We ran HSE06 on orthorhombic Li₅AsSe₄Br₂ (space group Amm2, No. 38) and found that its computed band gap is 2.20 eV.